Computed values

formula & space group & case & method & remark & result \\
\hline
Ca₂RbCl₅ (100) surface & Immm, No. 71 & 8.4 Å slab & DFT-HSE06 & - & conduction band minimum below the vacuum level 1.72 eV \\
RhLa₆P₂S₃ & C2/m, No. 12 & neutral sulfur vacancy (V_S) (site 2 of 2), 36-atom supercell, elemental reference states & DFT-r2SCAN & - & defect formation enthalpy ΔHf 5.32 eV \\
K2IrBr6 & C2/m & (001) surface, 17.8 Å film & DFT-r2SCAN & - & D(E) averaged from about 0.2 eV below to about 0.2 eV above EF 0.505 states/eV per atom; spin polarisation in the vicinity of the Fermi level -87.15 %; maximum site-projected spin moment 0.577 μB \\
Ni₅CuTe₈ & I4̄m2, No. 119 & - & DFT-r2SCAN & - & cell length a 7.583 Å; c-axis length 10.74 Å \\
BiSc₃Te₂ (110) surface & I4/mmm, No. 139 & 11.7 Å slab & DFT-r2SCAN & - & surface formation energy 0.34 J m-2 \\
CuScBaS₃ & Cmcm, No. 63 & phosphorus incorporated on the sulfur sublattice (P_S) (6-fold site), 1 out of 18 & DFT-PBEsol & - & substitutional energy 2.46 eV \\
SnZn₂La₅ & I4/mcm, No. 140 & neutral lanthanum vacancy (V_La) (14-fold site), 32-atom supercell, elemental reference states & MS-PBEl & doubtful: it includes the strain energy of another functional's geometry & defect formation enthalpy ΔHf 1.70 eV \\
ordered Zr₀.₅Ti₀.₅FeIrAl & P4̄m2, No. 115 & - & DFT-r2SCAN & - & cell length a 4.284 Å; c-axis length 6.084 Å \\
Na2LiPSe4 & I-4 & - & DFT-PBEsol & without LO-TO splitting & highest optical phonon frequency at Γ 416 cm^-1 \\
Zr4IrPt & P4/mcc & (101) surface, 4.2 Å film & PET-MAD-S 1.6 (machine-learned potential) & - & surface formation energy 1.74 J m-2 \\
Cr₃V (010) surface & Cmcm, No. 63 & 8.0 Å slab & PET-OMat-S (machine-learned potential) & - & surface formation energy 3.09 J m-2 \\
K2MgC2O6 & R-3m & Na substituting for Mg, 1 in 4 & DFT-HSE06 & - & computed largest eigenvalue gap in the neighborhood of the Fermi level 6.115 eV; computed E_gap (HOMO-LUMO) 0.000 eV; total spin moment ms of the cell 1 μB; maximum site-projected spin moment 0.036 μB \\